DFT results

r²SCAN run on Li₄La₃Ge₄ [Immm] finished: elastic tensor component C44 = 29.6 GPa, elastic tensor component C55 = 45.3 GPa, elastic tensor component C66 = 55.3 GPa